{"formula": "Na₃SiS₃", "sg": "P2₁/c, #14", "xc": "r²SCAN", "average QTAIM charge of Na [e]": 0.86, "average QTAIM charge of Si [e]": 2.00, "average QTAIM charge of S [e]": -1.53}
{"formula": "Ta₂NbO₆", "sg": "P4₂/mnm, #136", "xc": "r²SCAN", "zz component of the Ta electric-field-gradient tensor in its principal axis system [×10²¹ V/m²]": 9.93, "tantalum electric field gradient (EFG) asymmetry parameter": 0.44, "magnitude of e²qQ/h at the Ta site [MHz]": 761, "highest Ta NQR frequency [MHz]": 160, "zz component of the Nb electric-field-gradient tensor in its principal axis system [×10²¹ V/m²]": 11.2, "niobium electric field gradient (EFG) asymmetry parameter": 0.76}
{"formula": "Na₂HgNiF₇", "sg": "Imma, #74", "xc": "r²SCAN+U", "valence-band separation E_v1 − E_v2 within the VBM spin channel [eV]": 0.00}
{"formula": "RhVO₄", "sg": "Cmcm, #63", "xc": "r²SCAN", "G [GPa]": 55.8, "elastic modulus (E) [GPa]": 143, "Poisson coefficient": 0.28, "density [g/cm^3]": 5.02, "bulk modulus B [GPa]": 101, "universal anisotropy factor A_U": 0.48}
{"formula": "Hf₂Pd", "sg": "Fd3̄m, #227", "xc": "r²SCAN", "hafnium 5d density of states at the Fermi energy per eV per hafnium atom": 1.21, "palladium 4d density of states at the Fermi energy per eV per palladium atom": 0.27}
{"formula": "Lu₂Cu₂O₅", "sg": "Pna2₁, #33", "xc": "HSE06", "calculated bandgap [eV]": 3.63}
{"formula": "AgGaSnS₄", "sg": "I4̄, #82", "xc": "r²SCAN+rVV10", "B/G": 2.29, "speed of sound (longitudinal) [km/s]": 3.75, "shear wave velocity [km/s]": 1.97, "mean sound speed [km/s]": 2.20, "Debye temperature θ_D [K]": 229, "lower limit of lattice thermal conductivity [W/(m·K)]": 0.52}
{"formula": "LaPd₄In₂Sn", "sg": "R3̄m, #166", "xc": "r²SCAN", "ω_p [eV]": 5.20, "rms electron group velocity at E_F [×10⁵ m/s]": 6.33, "resistivity–mean free path product (ρλ) [×10⁻¹⁶ Ω m²]": 12.7, "minimum plasma energy ħω_p [eV]": 3.98, "maximum plasma energy ħω_p [eV]": 5.71, "resistivity × MFP along the best axis [×10⁻¹⁶ Ω m²]": 10.9}
{"formula": "ZnFeGeO4", "sg": "P4122", "xc": "r²SCAN+U", "E above hull [meV atom⁻¹]": 6, "density [g/cm^3]": 5.80}
{"formula": "CaAu₂Si₂", "sg": "P4/nmm, #129", "xc": "r²SCAN", "zz component of the Ca electric-field-gradient tensor in its principal axis system [×10²¹ V/m²]": 1.00, "calcium electric field gradient (EFG) asymmetry parameter": 0.00, "magnitude of e²qQ/h at the Ca site [MHz]": 0.984, "highest Ca NQR frequency [MHz]": 0.211}
{"formula": "Ca₂MgPt₃Ga₄", "sg": "P4̄m2, #115", "xc": "r²SCAN", "DOS at the Fermi level [per eV per atom]": 0.48}
{"formula": "Sc₂MnRu₃", "sg": "P6₃/mmc, #194", "xc": "r²SCAN", "atomic volume [A^3/atom]": 16.1}
{"formula": "Mn5(HPO4)2(PO4)2·4H2O", "sg": "C2/c", "xc": "r²SCAN+U", "closest H–O contact distance [Å]": 0.97, "closest P–O contact distance [Å]": 1.52, "closest Mn–O contact distance [Å]": 2.13}
{"formula": "FrClO4", "sg": "P42/nmc", "xc": "r²SCAN", "closest Cl–O contact distance [Å]": 1.45, "closest Fr–O contact distance [Å]": 3.37}
{"formula": "double perovskite Ca₂FeTaO₆", "xc": "HSE06", "calculated bandgap [eV]": 3.69}
{"formula": "NbOF3", "sg": "Immm", "xc": "r²SCAN with spin–orbit coupling", "hole-band spin splitting [meV]": 0.00, "valence-band spin-splitting coefficient α [eV Å]": 0.00, "conduction-electron spin splitting [meV]": 0.00, "CB spin-splitting coefficient α [eV Å]": 0.00}